Simulation summary

Q: What does GGA-PBEsol give for Al substituting for Si in SiGeO4 (space group Cmmm) (1 in 4)?
A: The energy of substitution is 0.98 eV.

Q: What does r²SCAN give for As substituting for Sb in Y3Cu3Sb4 (space group I-43d) (1 in 16)?
A: The cell parameter a is 9.541 angstrom, the mean distance between the dopant and its 3 nearest neighbours is 2.549 angstrom and the per-atom volume change ΔV/V0 is -0.821 %.

Q: What does MS-PBEl give for the (100) surface of BaMgAuGa2 (space group Imm2) (11.1 Å film)?
A: The workfunction is 3.32 eV.

Task: estimate the HSE result for Li incorporated on the Cu sublattice (site 3 of 3) in Y2Cu4SnGe3 (space group C222) (1 out of 12).
Answer: DOS near EF (about ±0.4 eV) 0.264 states/eV per atom

Task: estimate the r²SCAN result for an In2CuAu3Sn3(11-20) slab (space group P3m1) (6.9-Å-thick slab).
Answer: DOS near EF (about ±0.2 eV) 0.498 states/eV per atom

Q: What does r²SCAN give for a CeNi2P2(100) slab (space group I4/mmm) (3.9-Å-thick slab)?
A: The computed Eg is 0.00 eV.

Task: estimate the r²SCAN result for a neutral vacancy on the Ga sublattice (9-fold site) in SrPtGa6 (space group P4/mmm) (32-atom host supercell, chemical potentials taken from the elemental phases).
Answer: defect formation enthalpy ΔHf 1.34 eV

Task: estimate the HSE result for vanadium incorporated on the Ta sublattice in theta-TaN (1 out of 18).
Answer: energy of substitution 0.19 eV

Task: estimate the r²SCAN result for Cd at a substitutional site (site 2 of 2) in 4H-Ge (1 out of 72).
Answer: computed gap between the highest occupied and lowest unoccupied levels 0.000 eV

Task: estimate the r²SCAN+D3(BJ) result for PbMnBr4 (space group P2/m) (remark: doubtful).
Answer: electron effective mass 1.88 m_e

Task: estimate the GGA-PBEsol result for CdSn2As2 (space group R-3m).
Answer: mean atomic volume 23.8 Å³/atom

Task: estimate the r²SCAN result for MgZn2CdO4 (space group Pmmm).
Answer: electron effective mass 0.22 m_e

Task: estimate the PET-OMat-S (machine-learned potential) result for Co3Ni4 (space group I4/mmm).
Answer: formation enthalpy -0.01 eV/atom

Q: What does WC give for Ta substituting for Hf (site 2 of 2) in a sheet of Hf3Ti2Se10 (1 in 6)?
A: The workfunction is 5.20 eV.

Q: What does HSE give for ZnVO3 (space group Cmcm)?
A: The cell parameter a is 5.276 angstrom, the unit-cell parameter b is 10.14 angstrom, the cell parameter along the c axis is 5.213 angstrom, the density is 3.913 g/cm3, the average distance from each atom to its closest neighbor is 1.812 angstrom and the shortest nearest-neighbor distance is 1.635 angstrom.

Q: What does GGA-PBEsol give for Ti2NbIn (space group Fm-3m)?
A: The DOS near EF (about ±0.2 eV) is 0.877 states/eV per atom, the Fermi velocity averaged over the Fermi surface is 3.582 10⁵ m/s, the G_VRH is 51.31 GPa, the Young's modulus (Voigt–Reuss–Hill average) is 136.7 GPa, the elastic tensor component C11 is 183.6 GPa and the elastic tensor component C12 is 112.4 GPa.

Q: What does PET-OMAD-S (machine-learned potential) give for a BaZnIn4(110) slab (space group Cmcm) (13.5-Å-thick slab)?
A: The surface energy per unit area is 0.51 J/m^2.

Q: What does HSE give for Cd2Al3InO8 (space group R-3m)?
A: The density is 5.807 g/cm3, the average distance from each atom to its closest neighbor is 1.980 angstrom, the cell parameter a is 5.943 angstrom, the cell parameter along the c axis is 15.38 angstrom, the average bond length from In to its 6 closest atoms is 2.150 angstrom and the average bond length from Al to its 6 closest atoms is 1.945 angstrom.

Task: estimate the GGA-PBEsol result for Sn incorporated on the S sublattice (site 1 of 3) in AgCu2PS4 (space group Pmn21) (1 out of 16).
Answer: computed widest band gap in the vicinity of the Fermi level 0.266 eV and computed gap between the highest occupied and lowest unoccupied levels 0.026 eV

Task: estimate the LDA result for a neutral Li interstitial in Cs3H2F (space group P-3m1) (24-atom host supercell, chemical potentials taken from the elemental phases) (remark: doubtful: it includes the strain energy of another functional's geometry).
Answer: defect formation enthalpy ΔHf 0.50 eV

Q: What does r²SCAN+D3(BJ) give for FrRuF6 (space group R-3m)?
A: The formation enthalpy is -2.38 eV/atom.

Task: estimate the TM result for tetragonal SrHfO3 (space group I4/mcm).
Answer: computed widest band gap in the vicinity of the Fermi level 4.154 eV and computed gap between the highest occupied and lowest unoccupied levels 4.154 eV
In experiments on SrHfO3 (cubic perovskite, Pm-3m), the band gap is 6.1 eV.

Task: estimate the r²SCAN result for CoRh15Al16 (space group Fm-3m).
Answer: DOS near EF (about ±0.4 eV) 0.311 states/eV per atom

Q: What does r²SCAN+SOC give for a MgLaPd(10-10) slab (space group P-62m) (13.2-Å-thick slab)?
A: The workfunction is 2.70 eV.